Crystal  Symmetry  Theory  ε″ (interband, 0.5 eV)  ε″ (interband, 0.75 eV)  ε″ (interband, 1 eV)  ε″ (interband, 1.25 eV)  ε″ (interband, 1.5 eV)  ε″ (interband, 2 eV)
KSrB12  #225  r2SCAN meta-GGA  13  11  3.7  1.8  1.0  0.21